Calculated properties

PBEsol run on Na4BaP2 in R-3m (remark: without LO-TO splitting) finished: top zone-centre optical mode = 245 1/cm
r²SCAN run on PdLa₂Mg₂ in No. 139 (remark: without LO-TO splitting) finished: top zone-centre optical mode = 219 1/cm